mBJ gives Y₄N₂STeSe (P-1) (P-1 order with 80% unlike pairs) (remark: doubtful) a harmonic average of the effective mass of holes over crystal directions of 0.579 m₀.

DFT-PBEsol gives Li₃BiSe₄ (I-42m) a harmonic average of the effective mass of holes over crystal directions of 0.409 m₀ and a median optical transition energy E_med of 2.022 eV.

vdW-DF2 gives scheelite-type strontium molybdate (I4₁/a) (at 16 GPa) (remark: doubtful) a harmonic average of the effective mass of holes over crystal directions of 2.308 m₀.

DFT-HSE06 gives HfGeN₂O (Cc) (-0.5% biaxial strain in the (001) plane) (remark: doubtful) a harmonic average of the effective mass of holes over crystal directions of 2.774 m₀.

DFT (LDA) gives CsPbCoH₆ (Cm) (remark: doubtful) a harmonic average of the effective mass of holes over crystal directions of 2.663 m₀.

DFT-r2SCAN gives Mg2HgZnS4 (I-42m) a harmonic average of the effective mass of holes over crystal directions of 0.498 m₀.

SCAN gives BaAl2ZrO6 (R32) a harmonic average of the effective mass of holes over crystal directions of 1.058 m₀.

DFT-r2SCAN gives In7AlN8 (Cm) (at 8 GPa) a harmonic average of the effective mass of holes over crystal directions of 0.218 m₀.

EV93 predicts that niobium pentafluoride (P4/n) (at 4.5 GPa) (remark: doubtful) has a harmonic average of the effective mass of holes over crystal directions of 6.595 m₀.

DFT-PBEsol gives SrPb₄Se₄S (Immm) (-2% biaxial strain in the (100) plane) (remark: doubtful) a harmonic average of the effective mass of holes over crystal directions of 0.181 m₀.

DFT-r2SCAN predicts that ThZrTiO₆ (Cm) (+1.6% uniaxial strain along [100]) has a harmonic average of the effective mass of holes over crystal directions of 1.539 m₀, an energy relative to the unstrained structure of 1.784 meV/atom and a uniaxial stress (tension positive) of 2.583 GPa.

DFT-r2SCAN gives SrIn₂SnO₆ (R-3) (remark: doubtful) a harmonic average of the effective mass of holes over crystal directions of 2.319 m₀.

DFT-r2SCAN predicts that Mg₂ZnHgSSe₃ (Pm) (at 1 GPa) has a harmonic average of the effective mass of holes over crystal directions of 0.345 m₀.

non-SCC DFTB+LJ (tight binding) predicts that C₂₄H₂₂N₂O₄ (P-1) has a harmonic average of the effective mass of holes over crystal directions of 7.144 m₀.

r2SCAN+D3(BJ) gives InGa₂Al₃As₆ (P3m1) (+0.8% uniaxial strain along [11-20]) a harmonic average of the effective mass of holes over crystal directions of 0.268 m₀.

HLE16 gives InAl4PSb4 (R3m) (remark: doubtful: the gap is so narrow that the bands may be inverted) a harmonic average of the effective mass of holes over crystal directions of 0.168 m₀.